O-vacancy defect near the interface of an amorphous Al2O3 film on amorphous InGaZn4O7, depth in a-InGaZn4O7 = 1.0 Å, relative to interface 1
functional: HISS
remark: one site in one model; one charge is only metastable; the glass itself may hold the carrier; a lower structure may be missing; the same calculation in HSE06 missed its lab check
ε(+2/+1) − E_VBM, a-InGaZn4O7: 3.76 eV